Co3CuKO8 (No. 12)
functional: r²SCAN+U
μ_0M_s: 0.066 T

ZnRuBa2N (No. 123)
functional: r²SCAN+rVV10
elastic stiffness constant C11: 105 GPa
elastic stiffness constant C12: 14.0 GPa
elastic stiffness constant C13: 26.9 GPa
elastic stiffness constant C33: 278 GPa
elastic stiffness constant C44: 21.4 GPa
elastic stiffness constant C66: 10.7 GPa